First-principles data

Sc<sub>3</sub>Bi<sub>2</sub>Se (No. 70)
functional: r2SCAN
shear modulus: 41 GPa
Young's modulus: 103 GPa

tungsten hemiboride (No. 140)
functional: r2SCAN
formation energy: -0.27 eV per atom
experimental value: formation enthalpy -65.3 kJ/mol, or -0.226 eV/atom (tetragonal C16 CuAl2-type, 298 K)